Computed values

At the ωB97M-V/C-PCM//B3LYP-D4 level, rupture of the silicon–carbon bond of the low-k organosilicate model compound Si(OH)$_{3}$-CH$_{3}$ by HF in an aqueous medium (4 extra explicit H2O, [etchant] = 1 M, associative alternative to the lowest pathway found) (remark: this method missed its lab check) shows a maximum Gibbs energy rise from the reactants or any minimum to a later transition state at 25 °C of 171.9 kJ mol⁻¹.
According to HSE06, a Fe atom occupying a Si lattice site in zinc-blende SiGe (an ordered alloy, charge 0, spin 2, about C3v symmetry, nucleus: Ge with 4 Si at 2.39 to 2.40 Å, 6.06 Å from the atom with the most spin, mean of 6 alike) (remark: the isotropic part lacks core polarization) has a germanium-73 hyperfine tensor eigenvalue closest to zero of -1.09 MHz, a ⁷³Ge hyperfine principal value A$_{2}$ (ordered by magnitude) of -1.15 MHz and a ⁷³Ge principal hyperfine coupling constant (largest in magnitude) of -1.84 MHz.
At the r2SCAN+rVV10 level, zinc blende Zn0.67Mg0.33O with Se on 4.17% of the anion sites (stress-free, one quasi-random Zn32Mg16O46Se2 cell) (remark: not checked against measurements) shows an a-axis lattice parameter of 4.584 Å.
At the transition-state theory with Eckart tunneling on r2SCAN-D4//ωB97X-D3(BJ) level, the gas-phase ligand exchange TaI5 + GeH4 → TaHI4 + GeH3I (remark: not checked against measurements) shows a log10 rate constant (cm3 molecule-1 s-1, 100 °C, high-P limit) of -24.9, a log10 rate constant (cm3 molecule-1 s-1, 200 °C, high-P limit) of -22.4, a log10 rate constant (cm3 molecule-1 s-1, 300 °C, high-P limit) of -20.8 and a log10 rate constant (cm3 molecule-1 s-1, 400 °C, high-P limit) of -19.7.
According to r2SCAN molecular dynamics, the Al primary knock-on atom (PKA) in AlF$_{3}$ (176-atom α-AlF$_{3}$ supercell at 0 K, 6-fold F-coordinated recoil atom, v ∥ [-0.28 1 -0.72 -0.28], 24° to the nearest bond, b = 0.8 Å for the F atom 1.6 Å ahead) (remark: not checked against measurements; a lower window of damage may have been missed; from the kinematics of one head-on collision with a free atom) has an E$_{min}$ of Xe ions to transfer E$_{d}$ (any surviving defect) of 125 eV and a threshold electron energy for any lasting knock-on damage of 562 keV.
At the LAK on r2SCAN geometries level, a Ga atom (neighbours O at 1.80, 1.81, 1.87 and 1.94 Å; nearest metal Zn at 3.11 Å; 3.86 Å from the defect) at an O vacancy holding one H (charge 0; as H on metal; the missing O was bonded to 2 Ga and 2 Zn; nearest metals Ga at 1.7 Å, Ga at 1.9 Å, Zn at 2.2 Å, Zn at 2.4 Å and Zn at 3.5 Å) in amorphous Ga-Zn oxide (Ga:Zn = 1:1) (remark: a learned potential made the glass; this form is never the stable one in HSE06) shows a s-orbital spin population in the atom's PAW sphere of 0.003 electrons, a n$_{p}$↑ − n$_{p}$↓ within the atomic PAW sphere of 0.004 electrons and an atomic d spin population ρ$_{d}$ within the PAW radius of 0.001 electrons.
At the RPBE level, interstitial N at the coincidence interface of Si-terminated NiSi2(111) with N-terminated TiN(111) (one solute atom per 0.88 nm², with TiN strained -2.8% and -2.8% to fit a 7:12 surface-cell match at 10.9° rotation) (remark: the same calculation in r2SCAN missed its lab check; an idealized interface, with no sites tried inside the TiN; the fracture surfaces are metastable; the conductor would break within itself first) shows a change in ideal work of separation per segregant atom, Rice-Wang thermodynamic model, segregant on the NiSi$_{2}$ fracture surface (negative if embrittling) of -0.34 eV.
According to ωB97M-V/C-PCM//B3LYP-D4, OH⁻ attack with Si–N bond breaking at the SiF$_{2}$-NH site of a SiF$_{2}$NH(SiH$_{2}$NH)$_{3}$ ring cluster representing silicon nitride in aqueous medium (with 3 extra explicit water molecules and 1 M etchant, via an associative route) (remark: this method missed its lab check; ωB97M-V's Si-N barriers are far below those from measured etch rates) has a maximum Gibbs energy rise from the reactants or any minimum to a later transition state at 25 °C of 60.3 kJ mol⁻¹ and a base-10 logarithm of the per-bond Eyring rate in s⁻¹ at 25 °C and an etchant concentration of 1 mol L⁻¹ of 2.2.
According to HISS, the Sc-vacancy pair (Sc$_{Hf}$–V$_{O}$) in HfZrO$_{4}$ in Pc (O site, 2 Hf + 1 Zr neighbours at a mean 2.11 Å, net moment 0 μB at charge +1 and 1 μB at charge 0) (remark: such values missed their lab check) has a relaxation energy in charge state +1, from the equilibrium geometry of charge state 0 of 1.22 eV, a dimensionless Huang–Rhys coupling constant S for the defect relaxing in charge state +1 from its charge 0 geometry of 34, a ħΩ (charge +1, +1/0 configuration coordinate) of 31 meV, a relaxation energy in charge state 0, from the equilibrium geometry of charge state +1 of 1.18 eV, a dimensionless Huang–Rhys coupling constant S for the defect relaxing in charge state 0 from its charge +1 geometry of 32 and a ħΩ (charge 0, +1/0 configuration coordinate) of 31 meV.
At the DD-PBE0 on HSE06 geometries level, a Zn atom occupying a Si lattice site in zinc-blende SiC (3C polytype, charge -1, spin 1/2, about C3v symmetry, nucleus: Si with 4 C at 1.84 to 1.90 Å, 4.93 Å from the atom with the most spin, mean of 3 alike) shows an integrated spin magnetization in the atom's Voronoi volume of 0.008 electrons.
According to r2SCAN, the V_Ti–Cl complex in TiAlN$_{2}$ in I4$_{1}$/amd (Cl coordinated by 6 N + 3 Ti + 1 Al, one Al relocated to an Ti site) has a partial charge on chlorine from Bader analysis of -0.56 e and a V$_{Bader}$(Cl) of 13.6 Å^3.
According to B3LYP-D4/C-PCM, the second intermediate in the aqueous cleavage of the Ge-O bond of Ge(GeH3)3-OH (a cluster model of germanium) by HF2⁻ (3 further explicit waters, etchant at 1 mol/L, associative path; at this point: adduct) has a Ge–O distance to the leaving group of 2.522 Å and a Ge–F bond distance (new bond) of 1.902 Å.
At the HSE06 level, Zn on Al's site near the interface of amorphous Al2O3 on amorphous InGa3Zn2O8 (0.7 Å into the amorphous Al2O3 from interface 1, at a site bonded to 6 O) (remark: one site in one model; involves a charge at which the stack's own anions bond to each other; not converged with the cell's size; this method missed its lab check) shows a Hubbard U of the defect level, U_eff, with q = 0 as the middle charge state of 0.23 eV.
At the PBEsol on rescaled r2SCAN geometries level, the Ti-F pair (Ti on Mo's site and F off-centre on a vacant Mo site) in Mo in Im-3m (108-site supercell, 2.07 Å apart, on lattice sites 2.73 Å apart, sharing 1 host neighbour, F beside 3 Mo) (remark: the same calculation in r2SCAN missed its lab check on indium's pairs in Cu and Ag; may include binding to the vacancy beside F) shows an E$_{b}$ (positive if bound) of 0.374 eV.
At the PBEsol level, ZrN in Fm-3m (in tension along [111], other stresses relaxed) (remark: not checked against measurements; in r2SCAN an instability sets in before the peak) shows an engineering strain corresponding to the ideal tensile strength of 42.5 %.
At the optB86b-vdW level, a bilayer of GaSe-type GaInSe2 (Se-Ga-In-Se from the bottom) on ZrSe2 in AbC BaaB stacking (sites lettered from the bottom, anions in capitals, strained to a common lattice) (remark: not checked against measurements) shows an E$_{v}$ vs. top-surface vacuum level of -6.042 eV and a CB edge position vs. top vacuum level of -5.569 eV.
According to binary-encounter-Bethe (BEB) theory on G0W0 levels//ωB97X-D3(BJ), gaseous Zr(OEt)4 (name: tetraethoxozirconium) (remark: not checked against measurements) has a k$_{ion}$ (Maxwellian electrons, k$_{BT}$ = 2 eV) of 7.5e-16 m³/s, a k$_{ion}$ (Maxwellian electrons, k$_{BT}$ = 3 eV) of 6.4e-15 m³/s, a k$_{ion}$ (Maxwellian electrons, k$_{BT}$ = 5 eV) of 4.4e-14 m³/s and a k$_{ion}$ (Maxwellian electrons, k$_{BT}$ = 10 eV) of 2.4e-13 m³/s.
According to ωB97M-V//r2SCAN+rVV10, the reaction Ge* + 4 HCOOH(g) → Ge vacancy holding 4 H + Ge(HCOO)4(g) at a top Ge atom (originally bonded to 5 O) on bare rutile GeO2(110) (1.43 nm² cell) (remark: r2SCAN+rVV10 missed its lab check on which materials etch; sensitive to the slab's thickness) has an energy change of the overall reaction per etched atom of -1.32 eV.
At the LAK on r2SCAN geometries level, an O atom (bonded to 3 Ga; 3.02 Å from the defect) at interstitial H (charge +1; as a hydroxyl; nearest metals Ga at 2.5 Å, Ga at 2.5 Å, Ga at 2.8 Å, Ga at 2.9 Å and Ga at 3.2 Å) in amorphous Ga2O3 (remark: such values missed their lab check; a learned potential made the glass; includes a lasting rearrangement of the glass) shows a ¹⁷O quadrupolar coupling constant C_Q of 5.59 MHz.
According to HSE06-D3(BJ)//r2SCAN+rVV10, the etch step (*N)2(*NH)SiCl + HF(g) + HF(g) → (*N)(*NH)SiClF + *NH + HF(g) (HF breaking the Si-N back bond (to *N), with a second HF as the proton's relay) on Cl/NH-terminated β-Si$_{3}$N$_{4}$(0001) (6.0 Cl/nm², 6.0 NH/nm²) (in-plane cell area of 1.50 nm²) (remark: not checked against measurements; a better way to the gas may need less) has an energy required to desorb the volatile reaction product of 0.21 eV.
According to r2SCAN, an O atom (bonded to 1 In and 2 Ga; 2.74 Å from the defect) at an O vacancy holding two H (charge 0; as two H on metals; the missing O was bonded to 1 In, 1 Ga and 1 Zn; nearest metals Ga at 1.8 Å, Zn at 1.9 Å, In at 2.2 Å, Ga at 3.2 Å and Ga at 3.5 Å) in amorphous In-Ga-Zn-O (In:Ga:Zn = 3:2:1) (remark: such values missed their lab check; a learned potential made the glass) has a ¹⁷O quadrupolar coupling constant C_Q of 5.25 MHz and a η (EFG) of 0.12.
According to optB86b-vdW on r2SCAN geometries, a Ga interstitial in TaN in P$\bar{6}$m2 (remark: not checked against measurements; it pushes an atom of N off its site) has an E$_{sol}$(Ga) vs. bulk Ga of 10.30 eV.
At the rev-vdW-DF2 level, adsorbed AlH$_{2}$(CH$_{3}$O) on the Al-terminated ZrAl$_{3}$(110) slab in the D0₂₃ structure (remark: this method missed its lab check on binding energies) shows a harmonic ΔG$_{ads}$ at 200 °C, 10 Pa of -1.16 eV, a harmonic ΔG$_{ads}$ at 300 °C, 10 Pa of -0.89 eV and a harmonic ΔG$_{ads}$ at 400 °C, 10 Pa of -0.62 eV.
At the ωB97M-V/SMD//B3LYP-D4 with no outer waters level, [Mn(CH$_{2}$N$_{5}$)(OH)(H$_{2}$O)$_{4}$] in aqueous solution (distorted octahedral, sextet, ligand bound by 1 ring N; ligand, in any protonation state: 5-aminotetrazolate) shows a Wiberg bond order between manganese and the coordinated ring nitrogen of 0.21, a Mn–OH Wiberg bond index of 0.31, a lowest Mn–H2O bond order (Wiberg) of 0.08 and a highest WBI among the Mn–H2O bonds of 0.14.
According to r2SCAN+rVV10, the band of the Ga-O stretch of OH bonded to Ga (4 modes per cell) at the reacting site before the step O-H* + SiMe3(NMe2) → O-SiMe3* + HNMe2 on OH/H-terminated GaAs(110) (one OH on each surface Ga, one H on each surface As) (simulation cell of 1.4 nm²) (remark: not checked against measurements) has a per-cell infrared absorption intensity for light polarized normal to the surface of 66 km/mol.
At the LAK ΔSCF on r2SCAN geometries level, an In atom (neighbours O at 2.13, 2.14, 2.15, 2.16, 2.21 and 2.29 Å; nearest metal Zn at 3.04 Å) in amorphous In-Zn-O with In:Zn = 1:5 (pristine, quenched model 5) (remark: not checked against measurements; a learned potential made the glass) shows an In 3d core-level binding energy shift relative to the In average in the defect-free film of -0.39 eV.
According to r2SCAN ΔSCF on r2SCAN+rVV10 geometries, a Ti atom (in C6H14O2Ti; bonded to 2 O, and to 3 O of the surface) of the adsorbed product of the step O-H* + O-Ti(OiPr)3* → (O)2Ti(OiPr)2* + iPrOH (earlier: Ti(OiPr)4 binds at O-H and loses OiPr as iPrOH) on hydroxylated m-HfO$_{2}$($\bar{1}$11) slab with 2.3 singly coordinated and 2.3 bridge-bonded OH groups per nm² of surface (surface concentration Γ = 0.76 nm⁻²) (remark: its lab check passed, but had no case like this; its calibration, in a metal, may not carry over; the product may have lower forms; less sure for a transition metal in a compound) has an E$_{B}$(Ti 2p3/2) (adsorbate-free surface E$_{vac}$ = 0, calibrated to one experimental line) of 462.18 eV.
At the HSE06 level, a Si interstitial in ZrO$_{2}$ in Pca2$_{1}$ (remark: a lower state may be missing; this method missed its lab check) shows a highest stable charge state of 4 e and a lowest thermodynamically stable charge state of -4 e.
At the r2SCAN+rVV10 level, the reaction Si-CH3 + HBr → Si-Br + CH4 of one molecule with one Si-CH3 bond in p-OSG (SiCOH) with 2 CH3 per 3 Si (cell composition Si$_{27}$C$_{18}$O$_{45}$H$_{54}$) (product configuration for scission of one 1.84 Å bond selected as typical, originally with 3 O and 1 C on the attacked Si and 3 H and 1 Si on the outgoing C, whose other bonds lay at 110°, 111° and 112° to it) (remark: the glass is a bond-switching model) shows a net charge on the attacked Si by Bader partitioning of 3.16 e and a Bader charge q of the Br from the incoming molecule of -0.72 e.
At the harmonic transition-state theory on RPBE//rev-vdW-DF2 level, the reaction Al(CH3)3* → Al(CH3)2* + CH3* on Al/Ir-terminated IrAl(110) precovered with 15.6 Ir per nm² (1.02 nm² cell) (remark: an adsorbed state may be short-lived; no saddle, as the path falls straight to the products; may be too fast, as any rise to the separated fragments isn't counted; a reactant or product has no intact minimum) shows a log10 k$_{b}$ (s⁻¹ per site, unit coverages) at 300 °C of 8.0.
According to HSE06, S on P's site next to a vacancy of In in zinc-blende InP in F-43m (in its lowest form at each charge) has a lowest eigenvalue of the elastic dipole tensor in charge state -1, with the Fermi level at the VBM (positive for lattice expansion) of -8.3 eV, an elastic dipole P$_{mid}$ (intermediate eigenvalue, positive for outward expansion of the crystal), charge -1, E$_{F}$ = VBM of -5.0 eV and a P$_{1}$ in the -1 charge state for E$_{F}$ = E$_{v}$ (elastic dipole principal values ordered P$_{1}$ ≥ P$_{2}$ ≥ P$_{3}$, positive for dilatation of the crystal) of -3.2 eV.
According to HISS, a silicon vacancy near the interface of SiO$_{2}$ with the two polar faces of 4H-SiC in model 4 (C-coordinated site (CN = 4) in 4H-SiC, d = 1.3 Å from interface 2, (000$\bar{1}$) C face in contact with SiO$_{2}$) (remark: one site in one model; the defect moves or rebonds away from this site; includes a wider rearrangement of the stack; its rebonding leaves an atom further out short of a bond; not converged with the cell's size; the same calculation in HSE06 missed its lab check) has a Hubbard U of the defect level, U_eff, with q = +1 as the middle charge state of 1.66 eV and a Hubbard U of the defect level, U_eff, with q = 0 as the middle charge state of -0.28 eV.